According to r2SCAN meta-GGA, B1 cadmium telluride has a density of electronic states g(E) within roughly 0.2 eV on either side of the Fermi level of 0.341 states/eV per atom and a Fermi-surface average of v_F of 5.220 10⁵ m/s.
At the PBE+U level, cesium chromium tin oxide (CsCrSn3O8) (Cm, No. 8) shows a highest spin moment of any atom of 2.970 μ_B.